Simulation summary

When ZrCl₄ on hydroxylated α-Al₂O₃(11̄02) (4.1 terminal OH, 4.1 bridging OH per nm²) (adsorbed without dissociation, 0.82/nm²) is calculated with rev-vdW-DF2//r2SCAN+rVV10 (remark: not checked against measurements; a bond of the surface opens), the adsorption energy (negative if bound) is -2.85 eV.
We ran r2SCAN+rVV10//rev-vdW-DF2 on NbBr₅ adsorbed on Si-terminated NbSi₂(101̄2) precovered with 9.8 H per nm² (simulation cell of 1.53 nm² in the surface plane) (remark: the same calculation in rev-vdW-DF2 missed its lab check on clean surfaces; the surface itself rearranges; the layer rearranges into a higher form than its reference, and a lower one may exist; it may split as it lands) and found that its adsorption energy (negative if bound) is -1.50 eV.
When cyclo[C(CHCH3)CHCHCHCH] adsorbed on Ru/Si-terminated CsCl-type RuSi(110) precovered with 12.3 Si per nm² (simulation cell of 0.97 nm² in the surface plane) is calculated with r2SCAN+rVV10//rev-vdW-DF2 (remark: the same calculation in rev-vdW-DF2 missed its lab check on clean surfaces), the adsorption energy (negative if bound) is -1.79 eV.
When SiClI3 adsorbed on Co/Si-terminated CoSi2(110) is calculated with RPBE//rev-vdW-DF2 (remark: the same calculation in rev-vdW-DF2 missed its lab check), the adsorption energy (negative if bound) is 0.17 eV and the formation energy (against HCl(g), SiH4(g), HI(g) and H2(g)) is -2.23 eV.
We ran rev-vdW-DF2 on Si3H8 adsorbed on Si-terminated IrSi(011) (axes b < a < c) precovered with 2.5 CH2CHCH2 per nm² (simulation cell of 1.57 nm² in the surface plane) (remark: this method missed its lab check on clean surfaces; it may split as it lands) and found that its adsorption energy (negative if bound) is -0.44 eV.
When Ti(N(CH3)2)2Cl2 adsorbed on Si-terminated C49-TiSi2(021) (axes a < c < b) is calculated with r2SCAN+rVV10//rev-vdW-DF2 (remark: the same calculation in rev-vdW-DF2 missed its lab check; some starts fell apart, so it may be short-lived), the adsorption energy (negative if bound) is -1.89 eV and the formation energy (against Ti(s), CH4(g), NH3(g), HCl(g) and H2(g)) is -1.57 eV.
We ran optB88-vdW//rev-vdW-DF2 on SiCl4 adsorbed on Si-terminated tetragonal MoSi2(112) precovered with 1.8 C6H6 per nm² (1.65 nm² cell) (remark: the same calculation in rev-vdW-DF2 missed its lab check on clean surfaces) and found that its adsorption energy (negative if bound) is -0.72 eV.
We ran ωB97M-V//r2SCAN+rVV10 on XeF₂ adsorbed on bare hexagonal La₂O₃(0001) (adsorbed without dissociation, 0.83/nm²) (remark: not checked against measurements; at best metastable, as a reacted form is lower in r2SCAN+rVV10) and found that its adsorption energy (negative if bound) is -0.57 eV.
We ran optB88-vdW//rev-vdW-DF2 on TiCl4 adsorbed on Al-terminated γ-TiAl(110) precovered with 8.8 CH3 per nm² (simulation cell of 1.37 nm² in the surface plane) (remark: the same calculation in rev-vdW-DF2 missed its lab check on clean surfaces; the surface itself rearranges; the layer rearranges into a higher form than its reference, and a lower one may exist; the layer has a lower arrangement that the search missed; the search may have missed a lower arrangement of the layer; may include a further rebuilding of the surface; the layer is metastable) and found that its adsorption energy (negative if bound) is -0.99 eV and its change in adsorption energy from the clean surface (positive if weaker) is 1.51 eV.
We ran r2SCAN+rVV10//rev-vdW-DF2 on Ru(hfac)2(CO)2 adsorbed on Ru(0001) precovered with 3.8 NH per nm² (1.59 nm² cell, hfac: hexafluoroacetylacetonate) (remark: the same calculation in rev-vdW-DF2 missed its lab check on clean surfaces) and found that its adsorption energy (negative if bound) is -3.67 eV and its change in adsorption energy from the clean surface (positive if weaker) is 0.79 eV.
When TaF₅ adsorption on Si(100)-2×1 with a single Cl on each atom of every dimer (adsorbed without dissociation, 0.85/nm²) is calculated with RPBE-D3//r2SCAN+rVV10 (remark: not checked against measurements; counts from the monomer, though the vapour can be largely dimers; at best metastable, as a reacted form is lower in r2SCAN+rVV10), the adsorption energy (negative if bound) is -0.04 eV.
When adsorbed B₂H₆ on a bare monoclinic HfO₂ (001) surface (adsorbed without dissociation, 0.95/nm²) is calculated with RPBE-D3//r2SCAN+rVV10 (remark: not checked against measurements; the surface is metastable, as it has a lower form; at best metastable, as a reacted form is lower in r2SCAN+rVV10; a bond of the surface opens), the adsorption energy (negative if bound) is -0.55 eV.